Calculated properties

## C12H20Cl8N2Ni3O2 (P-1, #2)
r²SCAN+rVV10 results
number of electrons in occupied 2p states per N atom: 3.3
normalized first moment of the occupied N 2p projected density of states about the VBM: -7.01 eV
number of electrons in occupied 1s states per H atom: 0.6
normalized first moment of the occupied H 1s projected density of states about the VBM: -6.18 eV
number of electrons in occupied 3d states per Ni atom: 8.3
normalized first moment of the occupied Ni 3d projected density of states about the VBM: -1.58 eV